Simulation summary

Crystal; Symmetry; System; Method; Remark; Result; experimental value
Ba2Sc2O5; P4/mmm, no. 123; Ti_Sc, 1 of 8 replaced; r2SCAN meta-GGA; -; "lattice parameter a 4.127 Å; c-axis length 8.231 Å; average distance from the dopant site to its 5 nearest neighbors 1.946 Å; relative change in mean atomic volume -1.191 %"; -
CaRu6P4; P-6m2, no. 187; -; HSE06 hybrid DFT; -; density of states within about 0.4 eV of the Fermi energy 0.335 states/eV per atom; -
Rb2Cu2ZrS4; C2/m, no. 12; (010) surface, film thickness 5.7 Å; DFT-LDA; -; calculated energy gap 0.62 eV; -
A-type yttrium oxide; -; Ba_Y, 1 of 18 replaced; RS-DDH; doubtful: the k-mesh, or the interpolation on it, may be too coarse; "calculated largest energy gap near the Fermi level 5.447 eV; calculated highest occupied to lowest unoccupied eigenvalue gap 0.767 eV"; undoped Y2O3 (Ia-3): band gap 5.6 eV (approximate value)
Bi2Sn3As6; Cm, no. 8; Al_Sn (site 1 of 3), 1 of 9 replaced; GGA-PBEsol; -; ΔE_sub 0.00 eV; -
PdCu5; Cmmm, no. 65; (100) surface, film thickness 3.7 Å; r2SCAN meta-GGA; -; surface formation energy 1.74 J/m²; -
cubic Laves phase NbCo2; -; Rh_Nb, 1 of 8 replaced; r2SCAN meta-GGA; -; "spin polarization ratio near the Fermi energy -15.42 %; maximum spin magnetic moment on a single atom 1.864 Bohr magnetons"; -
Bi2O2BrI; -; I_Br[0] in a sheet, calculated in a cell of 24 atoms; r2SCAN meta-GGA; doubtful; E_vac − E_CBM 4.78 eV; -